Formula & Space group & Method & Result \\
\hline
Ir4NiAu & P4/mmm & r2SCAN+rVV10 & computed VBM–CBM gap 0.00 eV \\
BeZn3S2Se2 & Amm2 & HSE06 & volume 19.9 Å³/atom \\
TiSi3C4 & Amm2 & DD-r2SCANH & computed minimum direct energy gap 2.555 eV \\
Ga3AlSbAs3 & Pm & LDA & volume 23.8 Å³/atom \\